First-principles data

bare Ru(0001), band of the symmetric C-H stretch of CH3 bonded to three Ru (3 modes per cell) at the reacting site after the step AlMe2* → AlMe* + Me* (earlier: AlMe3 monomer dissociates at its bond to Me), 1.0 nm² cell / rev-vdW-DF2 (remark: one Me had left the Al atom beforehand, which the equation doesn't show; the product may have lower forms) / mean length of the stretching bonds 1.126 Å
α-cristobalite SiO$_{2}$(101) slab bearing 4.9 single silanols (≡Si-OH) per square nanometer of surface, band of the O-H stretch of hydrogen-bonded OH bonded to Si (the higher in wavenumber of 2 such; one mode per cell) at the reacting site after the step O-H* + SiMe3(NEt2) → O-SiMe2(NEt2)* + CH4, 1.6 nm² cell / PBEsol (remark: the product may have lower forms) / mean length of the stretching bonds 0.995 Å
pristine W(110), band of the antisymmetric C-H stretch of CH3 bonded to C (the higher in wavenumber of 2 such; 2 modes per cell) at the reacting site after the step Ru(dmbd)(CO)3 → Ru(dmbd)(CO)2* + CO* (dmbd = 2,3-dimethylbutadiene), 1.1 nm² cell / r2SCAN+rVV10 (remark: the product may have lower forms) / mean length of the stretching bonds 1.091 Å / Cartesian force constant between the bond's two atoms (along the bond) 30.5 eV/Å²
surface-hydroxylated α-Al$_{2}$O$_{3}$(0001) with bridge-bonded OH at an areal density of 15.3 nm⁻², band of the C-C stretch of CH bonded to two C (mixed with the antisymmetric deformation of CH3 bonded to C; bend of CH bonded to two C; the lower in wavenumber of 2 such; one mode per cell) at the reacting site after the step O-H* + Hf(MeCp)2Me(OMe) → O-Hf(MeCp)2(OMe)* + CH4, 1.4 nm² cell / rev-vdW-DF2 (remark: the product may have lower forms) / mean length of the stretching bonds 1.399 Å